First-principles data

When CH₃CH* + O* → CH₂CH* + OH* on Ru(101̄1) is calculated with optB88-vdW//rev-vdW-DF2 (remark: the same calculation in rev-vdW-DF2 missed its lab check), the E_act vs. separately adsorbed reactants is 1.31 eV. When CH₃NCH* + O* → CH₃NC* + OH* on Cu(111) is calculated with rev-vdW-DF2 (remark: this method missed its lab check), the E_act vs. separately adsorbed reactants is 0.64 eV. When CCCHCHCC* + O* → CCCHCCC* + OH* on Mo(321) is calculated with optB88-vdW//rev-vdW-DF2 (remark: the same calculation in rev-vdW-DF2 missed its lab check; a much lower path may exist), the E_act vs. separately adsorbed reactants is 2.20 eV. When the formation of Ta(NH)Br₃* and HBr* from Ta(NH)Br₄* and H* on the nitrogen-terminated (101̄1) facet of ε-TaN is calculated with optB88-vdW//rev-vdW-DF2 (remark: the same calculation in rev-vdW-DF2 missed its lab check; only an estimate, as no saddle converged; the top lies below the separated reactants or products), the E_act vs. separately adsorbed reactants is 1.71 eV. We ran r²SCAN+rVV10//rev-vdW-DF2 on the reaction of surface-bound MoBr₂ with one hydrogen adatom that leaves MoBr and HBr adsorbed on the Mo/N-terminated (001) face of beta-phase Mo₂N (remark: the same calculation in rev-vdW-DF2 missed its lab check; the program warned about an electronic state; only an estimate, as no saddle converged) and found that its E_act vs. separately adsorbed reactants is 2.59 eV. We ran optB88-vdW//rev-vdW-DF2 on Ti(CH₃)₂* + H* → Ti(CH₃)* + CH₄* on the Si-terminated C49-TiSi₂(021) surface (lattice parameters a < c < b) (remark: the same calculation in rev-vdW-DF2 missed its lab check; a bond is so stretched that an adsorbate may be little more than its pieces; the barrier may be far too high, as the path may not begin at the reactant's lowest pose; the path may not begin at the reactant's pose) and found that its E_act vs. separately adsorbed reactants is 1.12 eV. When AlH(CH₃)₂Cl(a) + Cu(a) → Al(CH₃)₂Cl(a) + CuH(a) on θ-CuAl₂(001) (Al-terminated) is calculated with optB88-vdW//rev-vdW-DF2 (remark: the same calculation in rev-vdW-DF2 missed its lab check; an adsorbate has partly split; the surface itself rearranges), the E_act vs. separately adsorbed reactants is 0.52 eV. When the surface reaction Al(CH₃)₂(ads) + WF₆(ads) → Al(CH₃)₂F(ads) + WF₅(ads) on W(110) is calculated with rev-vdW-DF2 (remark: this method missed its lab check; an adsorbed state has a lower form, perhaps behind a barrier; only an estimate, as no saddle converged; the top lies below the separated reactants or products), the E_act vs. separately adsorbed reactants is -0.12 eV. When CH₂CHCH₂* + O* → CH₂CCH₂* + OH* on Ir(211) is calculated with optB88-vdW//rev-vdW-DF2 (remark: the same calculation in rev-vdW-DF2 missed its lab check; a much lower path may exist), the E_act vs. separately adsorbed reactants is 2.26 eV. When the reaction H2* + Br* → HBr* + H* on Al-terminated γ-TiAl(110) is calculated with optB88-vdW//rev-vdW-DF2 (remark: the same calculation in rev-vdW-DF2 missed its lab check; only an estimate, as no saddle converged), the E_act vs. separately adsorbed reactants is 1.52 eV. We ran optB88-vdW//rev-vdW-DF2 on the reaction NH3* + I* → NH2* + HI* on Al-terminated Al3Ta(110) (remark: the same calculation in rev-vdW-DF2 missed its lab check; a lower minimum lies just before the saddle) and found that its E_act vs. separately adsorbed reactants is 1.41 eV. When the reaction Co(tmeda)Cl2* + SiH3* → Co(tmeda)Cl* + SiH3Cl* on Co/Si-terminated CoSi(100) (tmeda: tetramethylethylenediamine) is calculated with r²SCAN+rVV10//rev-vdW-DF2 (remark: the same calculation in rev-vdW-DF2 missed its lab check; the energy of spin polarization is rev-vdW-DF2's; the barrier may be far too high, as the path may not begin at the reactant's lowest pose; the slab's lower magnetic state isn't used), the E_act vs. separately adsorbed reactants is 0.84 eV. When the reaction Rh(Me-amd)* + H* → Rh* + HMe-amd* on Rh(111) (HMe-amd: N,N'-dimethylacetamidine, Me-amd: N,N'-dimethylacetamidinate) is calculated with r²SCAN+rVV10//rev-vdW-DF2 (remark: the same calculation in rev-vdW-DF2 missed its lab check; the saddle is only one stage's, and another may be higher; DFT didn't follow the whole path; the slab's lower magnetic state isn't used), the E_act vs. separately adsorbed reactants is 0.77 eV. We ran optB88-vdW//rev-vdW-DF2 on the reaction CoHCl* + H* → CoCl* + H2* on Co(0001) (remark: the same calculation in rev-vdW-DF2 missed its lab check; only an estimate, as no saddle converged) and found that its E_act vs. separately adsorbed reactants is 0.96 eV. When the reaction MoI4* + SiH3* → MoI3* + SiH3I* on Si-terminated hexagonal MoSi2(10-11) is calculated with optB88-vdW//rev-vdW-DF2 (remark: the same calculation in rev-vdW-DF2 missed its lab check; the surface itself rearranges; close to its periodic image, so may depend on the cell's size; only an estimate, as no saddle converged; further bonds break past the saddle), the E_act vs. separately adsorbed reactants is 1.34 eV.